DFT results

rev-vdW-DF2 run on adsorbed atomic H layer on the Ru(101̄1) face, H coverage of 10.6 atoms/nm² (remark: this method missed its lab check on pure metals) finished: Ē_ads per H atom (½ H₂(g) reference, negative = exothermic) = -0.60 eV